Cu3Mg2Zn (space group #166) (wavelength: 633, thickness: 10) was studied in PBE, where its average 700–1350 nm optical absorption per particle volume for a small spherical nanoparticle in water equals 2.5 μm² per μm³ and its avg. imaginary dielectric constant from band-to-band transitions (800–2500 nm) equals 29.7.
Ge2KRu2 (space group #70) was studied in r²SCAN, where its average 700–1350 nm optical absorption per particle volume for a small spherical nanoparticle in water equals 7.2 μm² per μm³ and its average 400–700 nm optical absorption per particle volume for a small spherical nanoparticle in water equals 19.6 μm² per μm³.
Within r²SCAN, PdRhSi (space group #189) is found to have an average 700–1350 nm optical absorption per particle volume for a small spherical nanoparticle in water of 6.0 μm² per μm³ and an average 400–700 nm optical absorption per particle volume for a small spherical nanoparticle in water of 17.7 μm² per μm³.
pyrite-type SiAs2 (space group Pa-3) was studied in r²SCAN, where its average 700–1350 nm optical absorption per particle volume for a small spherical nanoparticle in water equals 2.9 μm² per μm³ and its average 400–700 nm optical absorption per particle volume for a small spherical nanoparticle in water equals 6.4 μm² per μm³.
AgPPt5 (space group #123) was studied in r²SCAN, where its average 700–1350 nm optical absorption per particle volume for a small spherical nanoparticle in water equals 4.4 μm² per μm³ and its average 400–700 nm optical absorption per particle volume for a small spherical nanoparticle in water equals 15.7 μm² per μm³.
LiLuRh2 (space group #225) (wavelength: 633, thickness: 10) was studied in PBEsol, where its average 700–1350 nm optical absorption per particle volume for a small spherical nanoparticle in water equals 2.9 μm² per μm³ and its avg. imaginary dielectric constant from band-to-band transitions (800–2500 nm) equals 45.8.
Ti2MoRu (space group Fm-3m) was studied in r²SCAN, where its average 700–1350 nm optical absorption per particle volume for a small spherical nanoparticle in water equals 5.5 μm² per μm³ and its average 400–700 nm optical absorption per particle volume for a small spherical nanoparticle in water equals 9.8 μm² per μm³.
Pd2S5Sb2 (space group #164) was studied in r²SCAN, where its average 700–1350 nm optical absorption per particle volume for a small spherical nanoparticle in water equals 4.9 μm² per μm³ and its average 400–700 nm optical absorption per particle volume for a small spherical nanoparticle in water equals 15.1 μm² per μm³.
Hg7Sb2 (space group #148) was studied in r2SCAN+rVV10, where its average 700–1350 nm optical absorption per particle volume for a small spherical nanoparticle in water equals 2.2 μm² per μm³ and its average 400–700 nm optical absorption per particle volume for a small spherical nanoparticle in water equals 11.1 μm² per μm³.
Be2PtRu (space group #225) (wavelength: 633, thickness: 10) was studied in PBEsol, where its average 700–1350 nm optical absorption per particle volume for a small spherical nanoparticle in water equals 3.6 μm² per μm³ and its avg. imaginary dielectric constant from band-to-band transitions (800–2500 nm) equals 20.2.
AsCdPt5 (space group #123) was studied in r2SCAN+rVV10, where its average 700–1350 nm optical absorption per particle volume for a small spherical nanoparticle in water equals 3.3 μm² per μm³ and its average 400–700 nm optical absorption per particle volume for a small spherical nanoparticle in water equals 13.0 μm² per μm³.
Within r²SCAN, ScHf3Ni2 (space group Fmm2) is found to have an average 700–1350 nm optical absorption per particle volume for a small spherical nanoparticle in water of 4.5 μm² per μm³ and an average 400–700 nm optical absorption per particle volume for a small spherical nanoparticle in water of 17.0 μm² per μm³.
Within r²SCAN, MgSnY (space group #139) is found to have an average 700–1350 nm optical absorption per particle volume for a small spherical nanoparticle in water of 7.1 μm² per μm³ and an average 400–700 nm optical absorption per particle volume for a small spherical nanoparticle in water of 14.0 μm² per μm³.
TiReRuGa (space group F-43m) was studied in r²SCAN, where its average 700–1350 nm optical absorption per particle volume for a small spherical nanoparticle in water equals 7.1 μm² per μm³ and its average 400–700 nm optical absorption per particle volume for a small spherical nanoparticle in water equals 7.3 μm² per μm³.
IrSn (space group P213) (wavelength: 633, thickness: 10) was studied in PBEsol, where its average 700–1350 nm optical absorption per particle volume for a small spherical nanoparticle in water equals 3.6 μm² per μm³ and its avg. imaginary dielectric constant from band-to-band transitions (800–2500 nm) equals 28.6.
Within PBEsol, LiNiSb (space group #166) (wavelength: 633, thickness: 10) is found to have an average 700–1350 nm optical absorption per particle volume for a small spherical nanoparticle in water of 6.8 μm² per μm³ and an avg. imaginary dielectric constant from band-to-band transitions (800–2500 nm) of 26.6.